Relaxed structures from a DFT study of Ni(EtCp)2 adsorbed on Ni/Si-terminated NiSi(111) precovered with 3.9 CH3 per nm²

They can include metastable forms and reference structures, such as a clean host or a free molecule. Learned potentials proposed many of the starting structures, and made any amorphous part.

A slab (C20H36Ni57Si64), relaxed in rev-vdW-DF2 with the first 68 atoms held:
177
Lattice="12.7812 0 0 -2.3901 12.0786 0 0 0 30" pbc="T T F"
Si 12.391 1.375 6
Si 5.402 4.395 6
Si 11.195 7.415 6
Si 4.207 10.434 6
Ni 7.761 0.351 6.214
Ni 0.773 3.371 6.214
Ni 6.566 6.391 6.214
Ni -0.422 9.41 6.214
Si 2.795 2.331 6.349
Si 8.588 5.351 6.349
Si 1.6 8.37 6.349
Si 7.393 11.39 6.349
Si 8.068 2.721 6.425
Si 1.08 5.741 6.425
Si 6.873 8.76 6.425
Si -0.115 11.78 6.425
Ni 10.09 1.681 6.56
Ni 3.102 4.701 6.56
Ni 8.895 7.721 6.56
Ni 1.907 10.74 6.56
Si 5.46 0.657 6.774
Si 11.253 3.677 6.774
Si 4.265 6.697 6.774
Si 10.058 9.716 6.774
Ni 4.741 2.824 7.511
Ni 10.534 5.844 7.511
Ni 3.546 8.863 7.511
Ni 9.339 11.883 7.511
Ni 1.213 1.257 7.78
Ni 7.007 4.277 7.78
Ni 0.018 7.296 7.78
Ni 5.811 10.316 7.78
Si 7.483 0.404 8.517
Si 0.494 3.424 8.517
Si 6.288 6.443 8.517
Si -0.701 9.463 8.517
Ni 8.646 2.4 8.731
Ni 1.658 5.42 8.731
Ni 7.451 8.439 8.731
Ni 0.463 11.459 8.731
Si 10.668 1.36 8.866
Si 3.16 1.75 8.942
Si 3.68 4.379 8.866
Si 8.953 4.77 8.942
Si 9.473 7.399 8.866
Si 1.965 7.789 8.942
Si 2.485 10.419 8.866
Si 7.758 10.809 8.942
Ni 5.182 0.71 9.077
Ni 10.975 3.73 9.077
Ni 3.987 6.749 9.077
Ni 9.78 9.769 9.077
Si 6.345 2.706 9.291
Si -0.643 5.725 9.291
Si 5.15 8.745 9.291
Si -1.838 11.765 9.291
Ni -0.167 1.853 10.028
Ni 5.627 4.873 10.028
Ni -1.362 7.892 10.028
Ni 4.432 10.912 10.028
Ni 9.087 0.286 10.296
Ni 2.099 3.305 10.296
Ni 7.892 6.325 10.296
Ni 0.903 9.345 10.296
Si 8.368 2.453 11.033
Si 1.38 5.472 11.033
Si 7.173 8.492 11.033
Si 0.185 11.512 11.033
Ni 9.541 4.465 11.233
Ni 2.542 7.477 11.24
Ni 3.736 1.459 11.264
Ni 8.316 10.509 11.258
Si 5.747 0.385 11.391
Si 11.563 3.397 11.449
Si 10.338 9.432 11.45
Si 2.854 9.832 11.449
Si 11.019 0.801 11.462
Si 4.051 3.799 11.468
Ni -0.933 5.755 11.533
Si 4.556 6.399 11.456
Si 9.827 6.847 11.456
Ni 4.865 8.75 11.535
Ni -2.137 11.794 11.545
Ni 6.09 2.74 11.574
Si 7.256 4.745 11.724
Si 0.255 7.747 11.75
Si 1.444 1.712 11.756
Si 6.02 10.783 11.768
Ni 7.647 0.933 12.63
Ni 0.676 3.912 12.712
Ni 6.442 6.951 12.703
Ni -0.556 9.957 12.703
Ni 9.955 2.371 12.849
Ni 1.713 11.36 12.799
Ni 2.98 5.342 12.856
Ni 8.753 8.401 12.871
Si 3.428 1.377 13.643
Si 9.16 4.414 13.595
Ni 10.348 6.468 13.628
Si 2.171 7.403 13.619
Ni 3.362 9.462 13.639
Si 7.966 10.468 13.634
Ni 11.516 0.444 13.665
Ni 4.622 3.396 13.671
Ni 6.835 4.678 13.848
Si -0.384 5.551 13.829
Si 5.444 8.61 13.828
Si -1.618 11.577 13.843
Ni 1.086 1.682 13.923
Ni -0.144 7.735 13.905
Si 3.62 11.811 13.868
Ni 5.636 10.81 13.95
Si 6.69 2.44 14.126
Si 11.841 2.756 14.185
Si 4.834 5.723 14.191
Si 10.62 8.783 14.209
Si 9.3 0.678 14.289
Si 2.4 3.621 14.316
Si 8.136 6.623 14.295
Si 1.146 9.657 14.312
C 7.387 2.069 15.968
C 11.571 3.27 16.024
C 4.558 6.276 16.018
C 8.704 1.253 16.073
C 10.374 9.236 16.063
H 10.597 3.756 16.176
C 2.224 3.856 16.198
H 3.507 6.54 16.198
C 7.961 6.813 16.184
C 1.051 10.076 16.166
H 7.526 3.101 16.334
H 5.179 7.14 16.291
H 9.346 9.567 16.265
H 0.448 10.985 16.323
H 9.531 1.877 16.442
H -0.432 3.966 16.363
H 1.731 4.81 16.44
H 7.554 7.802 16.445
H -1.722 10.031 16.385
H 7.333 10.712 16.395
H 2.069 10.265 16.539
H 11.63 2.362 16.647
H 1.643 3.033 16.639
H 7.295 6.043 16.6
H 3.222 3.85 16.656
H 4.831 5.436 16.676
H 8.95 6.704 16.651
H 10.584 8.337 16.665
H 0.613 9.251 16.747
C 6.42 1.284 16.813
H 5.353 1.522 16.834
C 8.372 0.133 17.039
C 4.558 12.064 17.119
H 3.998 11.172 17.397
C 6.998 11.152 17.358
H 5.695 9.459 17.788
H 7.898 11.632 17.783
H 6.467 4.411 18.319
C 6.506 10.03 18.268
Ni 7.472 1.206 18.51
H 7.319 9.326 18.494
H 4.403 2.935 18.616
H 9.046 3.536 19.036
H 4.08 4.648 18.985
H 6.121 10.428 19.218
C 4.647 3.76 19.302
C 6.147 4.045 19.311
C 8.418 2.786 19.515
C 7.002 2.873 19.697
H 9.867 1.145 20.019
C 8.848 1.525 20.032
H 6.353 4.875 20.011
H 4.288 3.479 20.303
C 6.58 1.684 20.398
C 7.713 0.862 20.61
H 5.561 1.452 20.695
H 5.332 11.971 21.101

A slab (C20H36Ni57Si64), relaxed in rev-vdW-DF2 with the first 68 atoms held:
177
Lattice="12.7812 0 0 -2.3901 12.0786 0 0 0 30" pbc="T T F"
Si 12.391 1.375 6
Si 5.402 4.395 6
Si 11.195 7.415 6
Si 4.207 10.434 6
Ni 7.761 0.351 6.214
Ni 0.773 3.371 6.214
Ni 6.566 6.391 6.214
Ni -0.422 9.41 6.214
Si 2.795 2.331 6.349
Si 8.588 5.351 6.349
Si 1.6 8.37 6.349
Si 7.393 11.39 6.349
Si 8.068 2.721 6.425
Si 1.08 5.741 6.425
Si 6.873 8.76 6.425
Si -0.115 11.78 6.425
Ni 10.09 1.681 6.56
Ni 3.102 4.701 6.56
Ni 8.895 7.721 6.56
Ni 1.907 10.74 6.56
Si 5.46 0.657 6.774
Si 11.253 3.677 6.774
Si 4.265 6.697 6.774
Si 10.058 9.716 6.774
Ni 4.741 2.824 7.511
Ni 10.534 5.844 7.511
Ni 3.546 8.863 7.511
Ni 9.339 11.883 7.511
Ni 1.213 1.257 7.78
Ni 7.007 4.277 7.78
Ni 0.018 7.296 7.78
Ni 5.811 10.316 7.78
Si 7.483 0.404 8.517
Si 0.494 3.424 8.517
Si 6.288 6.443 8.517
Si -0.701 9.463 8.517
Ni 8.646 2.4 8.731
Ni 1.658 5.42 8.731
Ni 7.451 8.439 8.731
Ni 0.463 11.459 8.731
Si 10.668 1.36 8.866
Si 3.16 1.75 8.942
Si 3.68 4.379 8.866
Si 8.953 4.77 8.942
Si 9.473 7.399 8.866
Si 1.965 7.789 8.942
Si 2.485 10.419 8.866
Si 7.758 10.809 8.942
Ni 5.182 0.71 9.077
Ni 10.975 3.73 9.077
Ni 3.987 6.749 9.077
Ni 9.78 9.769 9.077
Si 6.345 2.706 9.291
Si -0.643 5.725 9.291
Si 5.15 8.745 9.291
Si -1.838 11.765 9.291
Ni -0.167 1.853 10.028
Ni 5.627 4.873 10.028
Ni -1.362 7.892 10.028
Ni 4.432 10.912 10.028
Ni 9.087 0.286 10.296
Ni 2.099 3.305 10.296
Ni 7.892 6.325 10.296
Ni 0.903 9.345 10.296
Si 8.368 2.453 11.033
Si 1.38 5.472 11.033
Si 7.173 8.492 11.033
Si 0.185 11.512 11.033
Ni 3.751 1.456 11.228
Ni 9.543 4.458 11.229
Ni 2.534 7.471 11.249
Ni 8.328 10.523 11.296
Si 5.746 0.379 11.394
Si 11.032 0.803 11.404
Si 11.571 3.41 11.445
Si 10.359 9.443 11.436
Si 2.849 9.833 11.443
Si 4.053 3.8 11.463
Ni -0.931 5.766 11.542
Si 4.549 6.397 11.456
Si 9.83 6.834 11.469
Ni 4.859 8.749 11.529
Ni 6.089 2.745 11.576
Ni -2.087 11.819 11.642
Si 7.263 4.743 11.728
Si 1.464 1.726 11.751
Si 0.232 7.769 11.765
Si 6.015 10.785 11.768
Ni 7.64 0.931 12.62
Ni 0.68 3.889 12.732
Ni 6.439 6.947 12.692
Ni -0.502 9.973 12.656
Ni 9.953 2.363 12.824
Ni 8.718 8.377 12.835
Ni 1.705 11.355 12.812
Ni 2.98 5.326 12.862
Ni 11.43 0.399 13.582
Si 3.539 1.398 13.592
Si 9.175 4.418 13.6
Si 2.168 7.382 13.619
Ni 3.364 9.458 13.621
Ni 4.631 3.428 13.672
Ni 10.347 6.486 13.67
Si 7.919 10.433 13.661
Si -0.388 5.532 13.84
Si 5.427 8.595 13.816
Ni 1.095 1.5 13.895
Ni 6.844 4.678 13.853
Ni -0.155 7.733 13.933
Si 3.608 11.823 13.886
Si 10.649 8.86 14.002
Ni 5.609 10.8 13.952
Si 6.663 2.429 14.122
Si 11.866 2.685 14.12
Si -1.912 11.284 14.123
Si 4.845 5.739 14.199
Si 9.266 0.683 14.278
Si 2.388 3.548 14.3
Si 8.119 6.622 14.297
Si 1.175 9.619 14.31
C 1.095 0.04 15.769
H 1.178 1.167 15.767
C 7.361 2.071 15.965
C 11.638 3.123 15.983
C 4.586 6.293 16.028
C 8.685 1.266 16.062
H -0.333 11.75 16.136
H 10.689 3.649 16.159
C 2.276 3.83 16.183
H 3.542 6.582 16.214
C 8.007 6.973 16.166
C 1.167 9.81 16.21
H 7.495 3.105 16.328
H -0.333 3.771 16.341
H 5.23 7.138 16.304
H 7.451 7.907 16.343
H 9.508 1.898 16.423
H 1.798 4.8 16.397
H 7.372 10.744 16.414
H 1.574 10.79 16.508
H -2.095 11.924 16.504
H 11.651 2.194 16.577
H 3.292 3.848 16.598
H 9.027 7.095 16.561
H 1.824 9.028 16.622
H 0.165 9.679 16.644
H 1.712 3.042 16.702
H 4.841 5.443 16.681
H 7.512 6.158 16.715
C 6.406 1.28 16.817
H 5.338 1.512 16.845
C 8.368 0.147 17.036
C 4.555 12.064 17.123
H 4.001 11.167 17.399
C 7.007 11.18 17.368
H 5.718 9.474 17.78
H 7.889 11.676 17.812
H 6.45 4.408 18.269
C 6.515 10.053 18.272
Ni 7.465 1.218 18.507
H 7.333 9.358 18.509
H 4.384 2.953 18.644
H 9.046 3.554 19
H 4.079 4.676 18.975
H 6.112 10.448 19.216
C 4.646 3.794 19.305
C 6.148 4.069 19.276
C 8.419 2.81 19.489
C 7.004 2.901 19.676
H 9.867 1.174 20.01
C 8.848 1.556 20.021
H 6.373 4.916 19.951
H 4.306 3.541 20.319
C 6.581 1.72 20.392
C 7.715 0.9 20.61
H 5.563 1.494 20.694
H 5.334 12.015 21.112

A slab (C20H36Ni57Si64), relaxed in rev-vdW-DF2 with the first 68 atoms held:
177
Lattice="12.7812 0 0 -2.3901 12.0786 0 0 0 30" pbc="T T F"
Si 12.391 1.375 6
Si 5.402 4.395 6
Si 11.195 7.415 6
Si 4.207 10.434 6
Ni 7.761 0.351 6.214
Ni 0.773 3.371 6.214
Ni 6.566 6.391 6.214
Ni -0.422 9.41 6.214
Si 2.795 2.331 6.349
Si 8.588 5.351 6.349
Si 1.6 8.37 6.349
Si 7.393 11.39 6.349
Si 8.068 2.721 6.425
Si 1.08 5.741 6.425
Si 6.873 8.76 6.425
Si -0.115 11.78 6.425
Ni 10.09 1.681 6.56
Ni 3.102 4.701 6.56
Ni 8.895 7.721 6.56
Ni 1.907 10.74 6.56
Si 5.46 0.657 6.774
Si 11.253 3.677 6.774
Si 4.265 6.697 6.774
Si 10.058 9.716 6.774
Ni 4.741 2.824 7.511
Ni 10.534 5.844 7.511
Ni 3.546 8.863 7.511
Ni 9.339 11.883 7.511
Ni 1.213 1.257 7.78
Ni 7.007 4.277 7.78
Ni 0.018 7.296 7.78
Ni 5.811 10.316 7.78
Si 7.483 0.404 8.517
Si 0.494 3.424 8.517
Si 6.288 6.443 8.517
Si -0.701 9.463 8.517
Ni 8.646 2.4 8.731
Ni 1.658 5.42 8.731
Ni 7.451 8.439 8.731
Ni 0.463 11.459 8.731
Si 10.668 1.36 8.866
Si 3.16 1.75 8.942
Si 3.68 4.379 8.866
Si 8.953 4.77 8.942
Si 9.473 7.399 8.866
Si 1.965 7.789 8.942
Si 2.485 10.419 8.866
Si 7.758 10.809 8.942
Ni 5.182 0.71 9.077
Ni 10.975 3.73 9.077
Ni 3.987 6.749 9.077
Ni 9.78 9.769 9.077
Si 6.345 2.706 9.291
Si -0.643 5.725 9.291
Si 5.15 8.745 9.291
Si -1.838 11.765 9.291
Ni -0.167 1.853 10.028
Ni 5.627 4.873 10.028
Ni -1.362 7.892 10.028
Ni 4.432 10.912 10.028
Ni 9.087 0.286 10.296
Ni 2.099 3.305 10.296
Ni 7.892 6.325 10.296
Ni 0.903 9.345 10.296
Si 8.368 2.453 11.033
Si 1.38 5.472 11.033
Si 7.173 8.492 11.033
Si 0.185 11.512 11.033
Ni 2.543 7.484 11.23
Ni 8.325 10.505 11.242
Ni 3.728 1.446 11.25
Ni 9.521 4.475 11.25
Si 11.553 3.404 11.406
Si 4.036 3.817 11.448
Si 4.564 6.411 11.444
Si 9.826 6.849 11.441
Si 10.348 9.437 11.447
Si 5.747 0.365 11.454
Si 11.024 0.789 11.48
Ni 6.049 2.727 11.54
Ni 4.856 8.769 11.531
Si 2.842 9.857 11.453
Ni -2.133 11.792 11.546
Ni -0.925 5.764 11.571
Si 0.259 7.755 11.74
Si 1.433 1.717 11.757
Si 7.224 4.736 11.752
Si 6.036 10.776 11.776
Ni 0.722 3.926 12.593
Ni 7.632 0.913 12.715
Ni 6.439 6.955 12.714
Ni -0.538 9.935 12.717
Ni 9.932 2.367 12.841
Ni 2.974 5.37 12.841
Ni 8.758 8.402 12.854
Ni 1.761 11.397 12.857
Si 3.369 1.388 13.616
Ni 4.54 3.451 13.639
Si 9.134 4.418 13.617
Ni 10.309 6.456 13.619
Si 2.201 7.411 13.605
Ni 3.362 9.489 13.638
Si 7.986 10.463 13.629
Ni 11.56 0.453 13.691
Si 6.576 2.54 13.843
Si 5.415 8.603 13.826
Si -1.547 11.606 13.833
Ni 1.065 1.722 13.933
Si 11.884 2.845 13.933
Ni 6.828 4.727 13.911
Ni -0.136 7.597 13.885
Si -0.542 5.369 13.95
Ni 5.663 10.791 13.955
Si 4.808 5.775 14.193
Si 10.656 8.744 14.152
Si 3.606 11.805 14.21
Si 9.357 0.646 14.295
Si 2.346 3.668 14.304
Si 8.13 6.674 14.315
Si 1.15 9.604 14.298
C 5.598 0.236 16.035
C 4.511 6.269 16.033
C 10.414 9.214 16.005
H 4.574 0.63 16.113
C 2.029 3.941 16.167
H 3.502 6.677 16.186
C 7.943 6.913 16.201
H 9.349 9.383 16.203
C 0.977 9.779 16.191
C 9.051 0.88 16.253
H 8.22 1.597 16.324
H 11.465 2.74 16.273
H -1.816 10.119 16.291
H 6.281 1 16.429
H 9.165 3.746 16.406
H 1.837 5.005 16.377
H 5.236 7.019 16.373
H 7.416 7.856 16.42
H 1.157 3.356 16.496
H 0.59 10.773 16.464
H 7.369 6.083 16.638
H 10.765 8.376 16.629
H 0.302 9.013 16.596
H 5.46 11.022 16.573
H 2.906 3.615 16.746
H 4.629 5.365 16.653
H 8.934 6.938 16.675
H 1.966 9.642 16.651
H 3.284 11.419 16.673
C 6.373 11.582 16.768
C 10.243 1.231 17.088
C 10.842 2.591 17.189
C 9.848 3.747 17.271
H 10.379 4.71 17.263
C 7.551 11.028 17.329
C 10.87 0.03 17.527
H 7.718 9.98 17.571
H 9.487 12.026 17.934
H 11.556 2.62 18.029
H 9.236 3.692 18.184
Ni 9.283 0.191 18.743
H 6.502 0.084 19.322
H 7.769 2.458 19.589
C 7.469 0.246 19.792
C 8.14 1.491 19.92
H 12.184 1.393 20.106
H 10.331 3.143 20.226
H 5.687 10.249 20.422
C 5.915 11.312 20.381
C 9.404 1.256 20.575
C 7.087 11.936 20.878
C 10.397 2.316 20.951
C 11.843 1.829 21.057
H -0.266 2.659 21.31
H 7.917 11.432 21.365
H 11.954 1.061 21.836
H 10.089 2.748 21.921

A slab (C20H36Ni57Si64), relaxed in rev-vdW-DF2 with the first 68 atoms held:
177
Lattice="12.7812 0 0 -2.3901 12.0786 0 0 0 30" pbc="T T F"
Si 12.391 1.375 6
Si 5.402 4.395 6
Si 11.195 7.415 6
Si 4.207 10.434 6
Ni 7.761 0.351 6.214
Ni 0.773 3.371 6.214
Ni 6.566 6.391 6.214
Ni -0.422 9.41 6.214
Si 2.795 2.331 6.349
Si 8.588 5.351 6.349
Si 1.6 8.37 6.349
Si 7.393 11.39 6.349
Si 8.068 2.721 6.425
Si 1.08 5.741 6.425
Si 6.873 8.76 6.425
Si -0.115 11.78 6.425
Ni 10.09 1.681 6.56
Ni 3.102 4.701 6.56
Ni 8.895 7.721 6.56
Ni 1.907 10.74 6.56
Si 5.46 0.657 6.774
Si 11.253 3.677 6.774
Si 4.265 6.697 6.774
Si 10.058 9.716 6.774
Ni 4.741 2.824 7.511
Ni 10.534 5.844 7.511
Ni 3.546 8.863 7.511
Ni 9.339 11.883 7.511
Ni 1.213 1.257 7.78
Ni 7.007 4.277 7.78
Ni 0.018 7.296 7.78
Ni 5.811 10.316 7.78
Si 7.483 0.404 8.517
Si 0.494 3.424 8.517
Si 6.288 6.443 8.517
Si -0.701 9.463 8.517
Ni 8.646 2.4 8.731
Ni 1.658 5.42 8.731
Ni 7.451 8.439 8.731
Ni 0.463 11.459 8.731
Si 10.668 1.36 8.866
Si 3.16 1.75 8.942
Si 3.68 4.379 8.866
Si 8.953 4.77 8.942
Si 9.473 7.399 8.866
Si 1.965 7.789 8.942
Si 2.485 10.419 8.866
Si 7.758 10.809 8.942
Ni 5.182 0.71 9.077
Ni 10.975 3.73 9.077
Ni 3.987 6.749 9.077
Ni 9.78 9.769 9.077
Si 6.345 2.706 9.291
Si -0.643 5.725 9.291
Si 5.15 8.745 9.291
Si -1.838 11.765 9.291
Ni -0.167 1.853 10.028
Ni 5.627 4.873 10.028
Ni -1.362 7.892 10.028
Ni 4.432 10.912 10.028
Ni 9.087 0.286 10.296
Ni 2.099 3.305 10.296
Ni 7.892 6.325 10.296
Ni 0.903 9.345 10.296
Si 8.368 2.453 11.033
Si 1.38 5.472 11.033
Si 7.173 8.492 11.033
Si 0.185 11.512 11.033
Ni 9.542 4.457 11.234
Ni 3.753 1.454 11.264
Ni 2.532 7.477 11.256
Ni 8.311 10.511 11.267
Si 5.792 0.4 11.411
Si 11.022 0.802 11.438
Si 4.045 3.808 11.431
Si 10.343 9.434 11.417
Si 2.854 9.837 11.442
Si 11.554 3.389 11.46
Ni -0.932 5.749 11.537
Si 4.545 6.402 11.454
Si 9.835 6.825 11.466
Ni 4.86 8.755 11.537
Ni 6.095 2.752 11.584
Ni -2.113 11.8 11.574
Si 1.455 1.715 11.744
Si 7.269 4.742 11.723
Si 0.24 7.751 11.766
Si 5.999 10.806 11.779
Ni -0.491 9.949 12.592
Ni 0.666 3.89 12.72
Ni 6.439 6.933 12.688
Ni 7.652 0.99 12.759
Ni 8.721 8.372 12.835
Ni 1.729 11.362 12.798
Ni 9.962 2.354 12.871
Ni 2.961 5.338 12.85
Ni 11.532 0.413 13.605
Si 3.444 1.367 13.635
Ni 4.541 3.424 13.618
Si 9.175 4.404 13.618
Si 2.18 7.395 13.637
Ni 3.359 9.464 13.639
Si 7.952 10.439 13.633
Ni 10.349 6.48 13.664
Ni 6.825 4.621 13.839
Si -0.374 5.555 13.828
Si 5.428 8.585 13.818
Ni 1.081 1.548 13.9
Si 3.635 11.844 13.886
Ni -0.142 7.756 13.953
Si 10.656 8.859 13.957
Ni 5.634 10.786 13.965
Si -1.73 11.386 13.956
Si 11.865 2.701 14.167
Si 4.836 5.713 14.17
Si 9.379 0.619 14.332
Si 6.443 2.386 14.263
Si 2.349 3.564 14.303
Si 8.11 6.585 14.284
Si 1.151 9.657 14.291
C 11.585 3.193 16.012
C 4.593 6.219 16.018
C 9.34 0.645 16.246
C 6.615 2.36 16.189
H 10.56 3.56 16.168
C 2.185 3.816 16.19
H 3.54 6.463 16.22
C 7.996 6.947 16.154
H -0.504 3.978 16.342
H 5.205 7.087 16.295
H 7.458 7.894 16.321
C 1.206 10.031 16.268
H 1.704 4.782 16.415
H -1.794 9.331 16.39
H 3.077 11.348 16.402
H 7.508 2.911 16.519
H 9.019 7.05 16.549
H 8.481 0.07 16.624
H 10.261 0.152 16.593
H 6.642 1.347 16.616
H 11.743 2.3 16.638
H 5.73 2.887 16.58
H 1.587 3.014 16.646
H 1.673 9.102 16.631
C 2.006 11.26 16.584
H 9.301 1.659 16.664
H 3.184 3.814 16.651
H 4.891 5.372 16.657
H 7.486 6.144 16.705
C 3.532 0.274 16.855
H 3.799 1.328 16.871
H -0.153 7.542 16.864
C -0.066 10.38 16.994
C -0.153 11.792 17.139
C -1.162 9.42 17.307
H 1.344 0.267 17.424
H 4.084 9.532 17.483
C -0.698 8.018 17.697
H 11.222 7.375 17.929
H 5.762 9.635 18.046
H -1.818 9.855 18.079
C 4.715 9.61 18.381
Ni 1.244 11.252 18.513
H -0.037 8.044 18.577
H 4.619 11.766 18.616
H 4.577 8.691 18.97
C 4.387 10.858 19.2
H 2.214 8.834 19.648
C 2.971 10.951 19.692
C 2.038 9.883 19.875
C 4.717 0.086 20.138
H 5.167 1.076 20.107
H 5.055 10.901 20.08
C 0.824 10.443 20.389
H -0.086 9.891 20.615
C 1.018 11.852 20.575
H 2.667 0.476 20.947

A slab (C20H36Ni57Si64, net moment 1.8 μB), relaxed in rev-vdW-DF2 with the first 68 atoms held:
177
Lattice="12.7812 0 0 -2.3901 12.0786 0 0 0 30" pbc="T T F"
Si 12.391 1.375 6
Si 5.402 4.395 6
Si 11.195 7.415 6
Si 4.207 10.434 6
Ni 7.761 0.351 6.214
Ni 0.773 3.371 6.214
Ni 6.566 6.391 6.214
Ni -0.422 9.41 6.214
Si 2.795 2.331 6.349
Si 8.588 5.351 6.349
Si 1.6 8.37 6.349
Si 7.393 11.39 6.349
Si 8.068 2.721 6.425
Si 1.08 5.741 6.425
Si 6.873 8.76 6.425
Si -0.115 11.78 6.425
Ni 10.09 1.681 6.56
Ni 3.102 4.701 6.56
Ni 8.895 7.721 6.56
Ni 1.907 10.74 6.56
Si 5.46 0.657 6.774
Si 11.253 3.677 6.774
Si 4.265 6.697 6.774
Si 10.058 9.716 6.774
Ni 4.741 2.824 7.511
Ni 10.534 5.844 7.511
Ni 3.546 8.863 7.511
Ni 9.339 11.883 7.511
Ni 1.213 1.257 7.78
Ni 7.007 4.277 7.78
Ni 0.018 7.296 7.78
Ni 5.811 10.316 7.78
Si 7.483 0.404 8.517
Si 0.494 3.424 8.517
Si 6.288 6.443 8.517
Si -0.701 9.463 8.517
Ni 8.646 2.4 8.731
Ni 1.658 5.42 8.731
Ni 7.451 8.439 8.731
Ni 0.463 11.459 8.731
Si 10.668 1.36 8.866
Si 3.16 1.75 8.942
Si 3.68 4.379 8.866
Si 8.953 4.77 8.942
Si 9.473 7.399 8.866
Si 1.965 7.789 8.942
Si 2.485 10.419 8.866
Si 7.758 10.809 8.942
Ni 5.182 0.71 9.077
Ni 10.975 3.73 9.077
Ni 3.987 6.749 9.077
Ni 9.78 9.769 9.077
Si 6.345 2.706 9.291
Si -0.643 5.725 9.291
Si 5.15 8.745 9.291
Si -1.838 11.765 9.291
Ni -0.167 1.853 10.028
Ni 5.627 4.873 10.028
Ni -1.362 7.892 10.028
Ni 4.432 10.912 10.028
Ni 9.087 0.286 10.296
Ni 2.099 3.305 10.296
Ni 7.892 6.325 10.296
Ni 0.903 9.345 10.296
Si 8.368 2.453 11.033
Si 1.38 5.472 11.033
Si 7.173 8.492 11.033
Si 0.185 11.512 11.033
Ni 3.724 1.442 11.249
Ni 8.332 10.502 11.232
Ni 9.515 4.47 11.273
Ni 2.536 7.491 11.255
Si 11.541 3.388 11.43
Si 4.56 6.414 11.424
Si 9.827 6.841 11.437
Si 10.352 9.435 11.443
Si 2.84 9.863 11.444
Si 5.744 0.369 11.453
Si 11.025 0.787 11.474
Ni 6.046 2.726 11.54
Si 4.035 3.806 11.469
Ni -2.13 11.793 11.538
Ni -0.93 5.757 11.574
Ni 4.869 8.784 11.571
Si 6.05 10.775 11.75
Si 1.431 1.719 11.761
Si 7.218 4.737 11.762
Si 0.247 7.757 11.755
Ni 0.704 3.921 12.601
Ni 6.501 6.942 12.595
Ni 7.638 0.877 12.712
Ni -0.546 9.939 12.709
Ni 9.92 2.336 12.85
Ni 2.944 5.366 12.838
Ni 8.764 8.398 12.835
Ni 1.763 11.408 12.851
Si 3.376 1.39 13.627
Ni 10.297 6.456 13.625
Si 2.161 7.411 13.644
Ni 3.313 9.469 13.625
Si 7.981 10.438 13.615
Ni 11.538 0.438 13.671
Ni 4.55 3.462 13.672
Si 9.144 4.403 13.652
Si 6.601 2.53 13.823
Si -1.579 11.592 13.827
Ni 1.043 1.713 13.932
Ni 6.836 4.734 13.938
Si -0.554 5.369 13.948
Ni -0.164 7.611 13.906
Si 5.254 8.395 13.94
Ni 5.64 10.634 13.899
Si 11.853 2.833 13.992
Si 4.868 5.86 13.984
Si 10.626 8.755 14.178
Si 3.643 11.765 14.187
Si 9.312 0.553 14.31
Si 2.337 3.639 14.303
Si 8.116 6.697 14.293
Si 1.121 9.645 14.305
C 5.779 0.198 16.029
C 10.324 9.255 16.015
C 7.796 6.983 16.149
H 4.764 0.585 16.202
C 9.213 0.922 16.177
C 2.101 3.905 16.171
H 9.32 9.681 16.153
C 0.917 9.973 16.162
H 6.498 0.966 16.343
H 8.663 1.862 16.346
H 0.466 10.966 16.323
H 1.051 4.142 16.404
H 6.811 6.573 16.419
H 7.81 8.056 16.389
H -1.727 9.994 16.367
H 2.747 4.718 16.534
H 3.607 6.893 16.523
H 10.236 1.043 16.565
H 10.418 8.349 16.635
H 0.285 9.211 16.634
H 8.717 0.113 16.733
H 2.372 2.979 16.703
H 8.566 6.471 16.746
H 1.898 9.944 16.653
H 3.539 11.386 16.66
H 5.07 9.528 16.899
H 5.116 4.719 17.071
H 6.747 4.044 17.2
C 3.124 7.396 17.36
H 1.118 6.398 17.479
C 5.812 4.209 17.756
H 5.806 8.227 17.806
C 1.815 7.14 17.86
C 5.07 9.043 17.896
H 5.387 3.221 17.989
C 3.712 8.454 18.132
H 6.539 10.413 18.723
H 6.56 5.981 18.758
C 6.063 5.03 19.018
C 1.587 8.027 18.956
C 5.53 10.041 18.955
H 4.859 10.913 19.005
H 3.311 3.851 19.101
C 2.75 8.841 19.115
Ni 3.235 6.747 19.414
H 0.685 8.076 19.561
H 6.783 4.493 19.664
C 3.586 4.638 19.799
C 4.84 5.324 19.835
H 2.889 9.605 19.876
H 5.56 9.58 19.954
C 2.737 5.191 20.803
C 4.751 6.308 20.875
H 1.712 4.893 21.007
H 5.543 7.002 21.151
C 3.463 6.221 21.477
H 3.089 6.845 22.285
